Compound; Symmetry; Case; Functional; Remark; Computed energy band gap [eV]
Mg2Sc2S2Se3; P-3m1; on the lattice of Mg2Ga2S2Se3; HSE06+D3; -; 1.8
Nb2FeMn; #225; -; r²SCAN; -; 0.0
MgZn2S2Te; Imm2; -; HSE; -; 2.1
Li2PbGeTe2SSe; #8; -; HSE; -; 2.0
ordered In0.25Ga0.75P0.25Sb0.5As0.25; #25; -; HSE; -; 0.5
ordered In0.25Ga0.5Al0.25Sb; #38; -2% biaxial strain in the (100) plane; MS-B86bl; -; 0.2
ordered NaAlS1.5Te0.5; #5; -; HSE; -; 4.1
Ba2ZrS2Te2; I4/mmm; -; TASK; -; 0.6
Be2SnZn2Se5; #44; -; HISS; -; 1.0
Ra4S3O; #12; -; DD-PBE0; -; 3.4
Sc2Br4ICl; Cm; -; HSE06+D3; -; 3.8
CuAuGaBO4; #82; -; HSE; doubtful; 0.7